DFT results

According to AMSET without the carriers' screening of phonons (r2SCAN's bands fitted to HSE06's, with spin-orbit coupling), OsSbTe (P2₁/c) has a share of polar phonons in the pure crystal's scattering of electrons at 600 K of 78 %, a ratio of the best axis's peak power factor with electrons at 600 K by AMSET to the worst axis's at that doping of 1.8, a peak power factor with electrons at 600 K by AMSET along the best axis of 29.2 μW/(cm K²), a conductivity with 10¹⁹ electrons per cm³ at 600 K by AMSET of 12 S/cm and a mobility with 10¹⁹ electrons per cm³ at 600 K by AMSET of 7 cm²/(V s). At the DFT-r2SCAN level, the (111) surface of Ca5Pd6Ge6 (Im-3m) shows a surface energy of 1.11 J/m². At the r2SCAN+U level, Dy₂VO₅ (Pnma) shows a volume of 13.2 Å³ per atom. According to DFT-r2SCAN, Sc₂In₂Se (R3̄m) has a bulk modulus of 62 GPa. At the DFT-HSE06 level, InAl(BO₃)₂ (R3̄) shows a calculated least direct gap of 6.10 eV, a calculated band gap with spin-orbit coupling of 6.04 eV, a density of 4.73 g/cm³ and an energy above competing phases of 7 meV/atom. At the r2SCAN+rVV10 level, Ag₃VTe₄ (P4̄3m) shows a density of 5.83 g/cm³, an energy above competing phases of 105 meV/atom and a cohesive energy of 3.20 eV/atom. At the DFT-HSE06 level, LiNbO3-type magnesium metastannate shows a calculated band gap of 4.20 eV. When MgSnO3 (phase not stated) is measured, the optical gap is 3.38 eV (film, direct allowed, spray-deposited from 1:1 Mg:Sn solution, annealed at 500 C, Tauc plot). At the isotropic Eliashberg theory in PBEsol level, ScTi₃N₄ (Cmmm) shows a superconducting temperature by isotropic Eliashberg theory of 4.8 K. According to DFT-r2SCAN, the (10-1) surface of RbCuHfTe3 (P21/m) has a surface energy of 0.25 J/m². At the DFT-r2SCAN level, Cd3BeS4 (P-43m) shows a shear modulus of 24 GPa and a Young's modulus of 65 GPa. According to DFT-r2SCAN, Sc₅O₇ (C2/m) has a calculated band gap of 0.00 eV. According to DFT-r2SCAN, AgCuZnSnTe₄ (I4̄) has a calculated band gap of 0.16 eV.